Simulation summary

[r2SCAN+rVV10] amorphous silicon oxyfluoride (SiOF) whose F atomic fraction is 7% (represented by Si36F8O68), reaction Si-O + HBr → Si-Br + H-O of one molecule with one Si-O bond, one 1.62 Å Si-O bond singled out for a low TS, attacked Si center bearing 1 F and 3 O, outgoing O attached to 2 Si with its other bond 133° from the one that breaks (remark: not checked against measurements; the glass is a bond-switching model): energy of the unreacted molecule adjacent to the bond vs. the isolated molecule and guest-free glass = -0.38 eV